First-principles data

formula, space group, theory, refractive index, birefringence
orthorhombic GaEr3S6, Cmc21, "r2SCAN, of the electrons alone, at long wavelengths", 2.454, 0.060